DFT results

ordered Mg0.5Zn0.5Zr (P4/mmm, tetragonal)
functional: r2SCAN meta-GGA
ρ: 5.668 g/cc
⟨dNN⟩: 3.012 Å
lattice parameter a: 4.404 Å
c: 4.111 Å
mean distance d_avg of the 12 nearest atoms from the Zn site: 3.046 Å

Cd2HgZn2Te5 (R3m, rhombohedral)
functional: r2SCAN meta-GGA
ρ: 6.086 g/cc
⟨dNN⟩: 2.729 Å
lattice parameter a: 4.501 Å
c: 55.71 Å
mean distance d_avg of the 4 nearest atoms from the Te site: 2.768 Å

ordered ScTe1.75Se0.25 (P1, triclinic)
functional: r2SCAN meta-GGA
ρ: 5.259 g/cc
⟨dNN⟩: 2.798 Å
lattice parameter a: 7.133 Å
length of lattice vector b: 7.140 Å
c: 7.940 Å
mean shortest distance from Se to any other atom: 2.585 Å

CdNbAu2 (P4/mmm, tetragonal)
functional: r2SCAN meta-GGA
ρ: 13.78 g/cc
⟨dNN⟩: 2.900 Å
lattice parameter a: 2.970 Å
c: 8.187 Å
mean distance d_avg of the 12 nearest atoms from the Au site: 2.945 Å